SiC (P3m1, #156), +3% uniaxial strain along [11-20], other dimensions held / r²SCAN / strain energy per atom 14.54 meV atom⁻¹ / σ_uniaxial (tensile > 0) 14.61 GPa
cubic BaFeO3, at 3 GPa / sX-LDA / computed E_g 0.0 eV